First-principles data

When As on Ga's site at the intrinsic stacking fault on (111) in GaP (space group F-43m) (charge 0) is calculated with PBEsol on rescaled r2SCAN geometries (VASP) (remark: not checked against measurements), the segregation energy (on the site nearest the fault plane, negative if bound) is -0.195 eV.